Computed values

According to HSE06, the (F_O + Si_Hf) complex in ferroelectric orthorhombic HfO2 (ground-state configuration in each charge state) (remark: its two charges lie on unlike sites or axes; not checked against measurements) has an ε(+/-) − Ev of 5.01 eV, a dε(+1/-1)/dP, referenced to the VBM of 15 meV/GPa and a linear pressure coefficient of E_CBM − ε(+1/-1) of -6 meV/GPa.